Ti diffusion along the coincidence interface of Ru(0001) with O-terminated α-quartz SiO2(0001), coincidence-site match of 13:4 surface cells, θ = 13.9°, SiO2 strain -0.9%, -0.9% by PBEsol (remark: the same calculation in r2SCAN missed its lab check; an idealized interface) -> energy of the substitutional Ti above the most stable state of Ti there 0.61 eV
a 2-atom Ti cluster on Mo(110), with half a layer of O in threefold hollows (2×1), lowest form found, including any reaction with the surface by PBEsol (remark: the same calculation in r2SCAN+rVV10 missed its lab check; it reacts with the surface, and a lower structure may well be missing) -> binding energy per atom against isolated adatoms (positive if bound) 0.81 eV, energy per atom relative to the bulk metal -0.89 eV, binding energy per atom against free atoms (positive if bound) 6.71 eV
α-cristobalite SiO2(101) surface with 4.9 single silanol groups per nm², band of the O-H stretch of weakly hydrogen-bonded OH bonded to Si (3 modes per cell) at the reacting site before the step La-O-H* + HfCl4 → La-O-HfCl3* + HCl (earlier: LaCp3 binds at O-H and loses Cp as CpH, then H2O replaces the grafted group's Cp with OH, releasing CpH (twice)), lateral cell size 1.6 nm² by r2SCAN+rVV10 (remark: such values missed their lab check in r2SCAN+rVV10; other bonds also changed, which the equation doesn't show) -> harmonic wavenumber of the band's lowest mode 3751 cm-1, harmonic wavenumber of the band's highest mode 3784 cm-1, harmonic wavenumber (as seen by a field normal to the surface) 3767 cm-1, harmonic wavenumber (as seen by a field parallel to the surface) 3760 cm-1
reaction SiH3N(CH3)2* → SiH2N(CH3)2* + H* on Si-terminated MnP-type RhSi(011) (axes b < a < c) precovered with 7.6 Cl per nm², simulation cell of 1.58 nm² in the surface plane by harmonic transition-state theory on RPBE//rev-vdW-DF2 (remark: the layer rearranges into a higher form than its reference, and a lower one may exist; may be too fast, as any rise to the separated fragments isn't counted) -> log10 of the reaction probability per collision from the gas (300 °C, if the layer doesn't block it) -18.3
InGaZnO4 (R3m) with P on 11.1% of the Zn sites (1.4×10²¹ cm⁻³), crystal with Ga and Zn in separate layers, periodic array of neutral dopants, at the undoped r2SCAN lattice, site symmetry m, no spin-orbit coupling by r2SCAN (remark: not checked against measurements; the host is distorted throughout the cell; another form is close in energy, and other methods may prefer it; the valence band edge is ill-defined) -> calculated mean energy of the second-lowest impurity band in the gap (above the valence band edge) 1.26 eV, calculated bottom of the second-lowest impurity band in the gap (above the valence band edge) 0.97 eV, calculated top of the second-lowest impurity band in the gap (above the valence band edge) 1.32 eV, filling of the second-lowest impurity band in the gap 100 %, share on P of the second-lowest impurity band in the gap 30 %, share on P's neighbors of the second-lowest impurity band in the gap 48 %
ditantalum nitride (space group P-31m), migration of the Ge interstitial by optB86b-vdW on r2SCAN geometries (remark: not checked against measurements; a lower, disordered structure isn't counted) -> migration barrier (within the (001) plane) 1.66 eV, migration barrier (in all three dimensions) 2.38 eV, solution energy at the highest saddle (against bulk Ge) 6.80 eV, energy of the true interstitial above the lowest form, where it takes a host atom's site 0.43 eV, migration barrier as a true interstitial, never resting on a host atom's site 1.23 eV
monoclinic hafnia (space group P21/c), defect pair of N incorporated on the O sublattice and N incorporated on the O sublattice, O sites with 3 Hf ligands, mean bond length 2.08 Å, and 3 Hf ligands, mean bond length 2.08 Å, net spin moment 0 μB when the charge is 0 and 1 μB when it is -1, metastable geometry at charge -1 by HSE06 (remark: it has rearranged away from the named sites; one charge is never the lowest (negative U); such barriers missed their lab check, and real ones can be far lower) -> classical capture barrier from the configuration-coordinate curves (electron capture at charge 0) 0.03 eV, Marcus capture barrier (electron capture at charge 0) 0.04 eV
polar Pca2₁ phase of Hf0.25Zr0.75O2 with 6.25 cat.% Si, zero external stress, one Zr23Hf7Si2O64 SQS supercell, one domain, index 1 for the long axis and 3 for the polar axis, pointing along P relative to fluorite by PBEsol (remark: not checked against measurements; a more distorted form of the stress-free polar phase is lower) -> elastic constant C11 296 GPa, elastic constant C22 364 GPa, elastic constant C33 363 GPa, elastic constant C23 133 GPa, elastic constant C13 94 GPa, elastic constant C12 124 GPa
bromine loss from adsorbed SiBr3N(CH3)2 (SiBr3N(CH3)2* → SiBr2N(CH3)2* + Br*) on the Mo/Si-terminated (110) slab of tetragonal MoSi2 by optB88-vdW//rev-vdW-DF2 (remark: the same calculation in rev-vdW-DF2 missed its lab check; an adsorbate has partly split; further bonds break past the saddle) -> activation barrier from the adsorbed reactant 0.16 eV
F/Al(100) at a coverage of 3.1 atoms/nm², recoil ejection of AlF from the surface, outward momentum normal to the surface imparted to the entire AlF moiety, attached via 3 Al–F bonds with its Al lying 1.62 Å beneath the topmost atom, 1.27 nm² simulation cell, 0 K by r2SCAN+rVV10 on r2SCAN geometries (remark: the same calculation in r2SCAN missed its lab check on differences between elements' cohesive energies) -> frozen-atom removal energy (to take neutral AlF far away with every atom frozen) 6.13 eV
gaseous RhH(OH)Cl3 by ωB97X-D3(BJ) (remark: a species has a lower, rearranged form) -> dipole moment 1.09 D
diffusion of the Al self-interstitial along the coincidence interface of NiAl(110) with Ta-terminated WC-type TaN(0001), coincidence-site match of 13:20 surface cells, θ = 16.1°, TaN strain 1.5%, -0.6% by RPBE (remark: the same calculation in r2SCAN missed its lab check; an idealized interface; a path might leave an antisite behind) -> migration barrier (along [001]) 1.59 eV, migration barrier (along [1-10]) 1.59 eV